DFT results

We ran ωB97M-V//PBE0-D3(BJ) on the gas-phase reaction Fe(dmae)2 → Fe(dmae) + dmae (dmae: 2-dimethylaminoethoxo) (remark: not checked against measurements; the functionals disagree widely; a ground state's spin is unsure) and found that its bond dissociation enthalpy at 298 K is 469.4 kJ/mol, its Gibbs energy of reaction at 298 K and 1 bar is 406 kJ/mol, its Gibbs energy of reaction at 500 K and 1 bar is 360 kJ/mol and its Gibbs energy of reaction at 700 K and 1 bar is 315 kJ/mol.
We ran ωB97M(2)//PBE0-D3(BJ) on the gas-phase reaction TiCl3(NEt2) → TiCl2(NEt2) + Cl and found that its bond dissociation enthalpy at 298 K is 413.1 kJ/mol.
We ran ωB97M-V//PBE0-D3(BJ) on the gas-phase reaction In(dmp)3 → In(dmp)2 + dmp (dmp: 3-dimethylaminopropyl) (remark: not checked against measurements) and found that its bond dissociation enthalpy at 298 K is 279.7 kJ/mol, its Gibbs energy of reaction at 298 K and 1 bar is 209 kJ/mol, its Gibbs energy of reaction at 500 K and 1 bar is 159 kJ/mol and its Gibbs energy of reaction at 700 K and 1 bar is 110 kJ/mol.
When the gas-phase reaction BMe(OMe)2 → B(OMe)2 + Me is calculated with CCSD(T)//PBE0-D3(BJ) (remark: not checked against measurements), the bond dissociation enthalpy at 298 K is 440.8 kJ/mol.
We ran CCSD(T)//PBE0-D3(BJ) on the gas-phase reaction AsBr3 → AsBr2 + Br and found that its bond dissociation enthalpy at 298 K is 239.8 kJ/mol.
We ran ωB97M(2)//PBE0-D3(BJ) on the gas-phase reaction PbEt → Pb + Et (remark: spin-orbit coupling is treated only roughly) and found that its bond dissociation enthalpy at 298 K is 125.6 kJ/mol.
When the gas-phase reaction Zn(acac)2(AsH3) → Zn(acac)2 + AsH3 (acac: acetylacetonato) is calculated with PBE0-D3(BJ) (remark: not checked against measurements; a ligand is only loosely held), the bond dissociation enthalpy at 298 K is 12.6 kJ/mol and the reaction entropy at 298 K and 1 bar is 109 J/(mol K).
When the gas-phase reaction TiF4(NCMe) → TiF4 + MeCN (NCMe: acetonitrile) is calculated with PBE0-D3(BJ) (remark: not checked against measurements), the bond dissociation enthalpy at 298 K is 46.0 kJ/mol and the reaction entropy at 298 K and 1 bar is 127 J/(mol K).
When the gas-phase reaction PbEt3 → PbEt2 + Et is calculated with ωB97M(2)//PBE0-D3(BJ), the bond dissociation enthalpy at 298 K is 92.4 kJ/mol.
When the gas-phase reaction LaCl2I → LaCl2 + I is calculated with ωB97M(2)//PBE0-D3(BJ) (remark: not checked against measurements), the bond dissociation enthalpy at 298 K is 377.0 kJ/mol.
We ran ωB97M-V//PBE0-D3(BJ) on the gas-phase reaction AlMe2(NMe2) → AlMe(NMe2) + Me (remark: not checked against measurements) and found that its bond dissociation enthalpy at 298 K is 362.5 kJ/mol, its Gibbs energy of reaction at 298 K and 1 bar is 316 kJ/mol, its Gibbs energy of reaction at 500 K and 1 bar is 284 kJ/mol and its Gibbs energy of reaction at 700 K and 1 bar is 251 kJ/mol.
We ran CCSD(T)//PBE0-D3(BJ) on the gas-phase reaction ZnMe(dmp) → ZnMe + dmp (dmp: 3-dimethylaminopropyl) (remark: not checked against measurements) and found that its bond dissociation enthalpy at 298 K is 350.6 kJ/mol.
When the gas-phase reaction Ca(MeCp)2 → Ca(MeCp) + MeCp is calculated with r2SCAN-D4//PBE0-D3(BJ) (remark: not checked against measurements), the bond dissociation enthalpy at 298 K is 365.2 kJ/mol.
We ran CCSD(T)//PBE0-D3(BJ) on the gas-phase reaction TeH(NiPr2) → TeH + NiPr2 (remark: not checked against measurements; spin-orbit coupling is treated only roughly) and found that its bond dissociation enthalpy at 298 K is 164.0 kJ/mol.
We ran ωB97M-V//PBE0-D3(BJ) on the gas-phase reaction Ge(NMe2)(OiPr)3 → Ge(OiPr)3 + NMe2 (remark: not checked against measurements) and found that its bond dissociation enthalpy at 298 K is 319.2 kJ/mol, its Gibbs energy of reaction at 298 K and 1 bar is 257 kJ/mol, its Gibbs energy of reaction at 500 K and 1 bar is 215 kJ/mol and its Gibbs energy of reaction at 700 K and 1 bar is 173 kJ/mol.
When the gas-phase reaction TiMe(NMe2)3 → Ti(NMe2)3 + Me is calculated with r2SCAN-D4//PBE0-D3(BJ), the bond dissociation enthalpy at 298 K is 266.4 kJ/mol.
We ran ωB97M-V//PBE0-D3(BJ) on the gas-phase reaction Zr(OMe)4(NHMe2) → Zr(OMe)4 + HNMe2 (remark: not checked against measurements) and found that its bond dissociation enthalpy at 298 K is 70.1 kJ/mol, its Gibbs energy of reaction at 298 K and 1 bar is 27 kJ/mol, its Gibbs energy of reaction at 500 K and 1 bar is -4 kJ/mol and its Gibbs energy of reaction at 700 K and 1 bar is -34 kJ/mol.
We ran ωB97M-V//PBE0-D3(BJ) on the gas-phase reaction SnMe3(OPh) → SnMe3 + OPh (remark: not checked against measurements) and found that its bond dissociation enthalpy at 298 K is 288.6 kJ/mol, its Gibbs energy of reaction at 298 K and 1 bar is 239 kJ/mol, its Gibbs energy of reaction at 500 K and 1 bar is 202 kJ/mol and its Gibbs energy of reaction at 700 K and 1 bar is 165 kJ/mol.
When the gas-phase reaction Rh(hfac)(CO)2 → Rh(CO)2 + hfac (hfac: hexafluoroacetylacetonato) is calculated with PBE0-D3(BJ) (remark: not checked against measurements), the bond dissociation enthalpy at 298 K is 422.3 kJ/mol and the reaction entropy at 298 K and 1 bar is 231 J/(mol K).
When the gas-phase reaction Mo(PF3)3 → Mo(PF3)2 + PF3 is calculated with r2SCAN-D4//PBE0-D3(BJ) (remark: this method missed its lab check; a ground state's spin is unsure), the bond dissociation enthalpy at 298 K is 268.1 kJ/mol.
We ran PBE0-D3(BJ) on the gas-phase reaction ZnMe(OSiMe3) → ZnMe + OSiMe3 (remark: not checked against measurements) and found that its bond dissociation enthalpy at 298 K is 427.2 kJ/mol and its reaction entropy at 298 K and 1 bar is 145 J/(mol K).
We ran ωB97M-V//PBE0-D3(BJ) on the gas-phase reaction InH2(vinyl) → InH2 + vinyl (remark: not checked against measurements) and found that its bond dissociation enthalpy at 298 K is 306.1 kJ/mol, its Gibbs energy of reaction at 298 K and 1 bar is 259 kJ/mol, its Gibbs energy of reaction at 500 K and 1 bar is 227 kJ/mol and its Gibbs energy of reaction at 700 K and 1 bar is 196 kJ/mol.
We ran CCSD(T)//PBE0-D3(BJ) on the gas-phase reaction HfCl3Br → HfCl3 + Br (remark: not checked against measurements) and found that its bond dissociation enthalpy at 298 K is 436.8 kJ/mol.
When the gas-phase reaction BBr3(NCMe) → BBr3 + MeCN (NCMe: acetonitrile) is calculated with r2SCAN-D4//PBE0-D3(BJ) (remark: this method missed its lab check), the bond dissociation enthalpy at 298 K is 48.6 kJ/mol.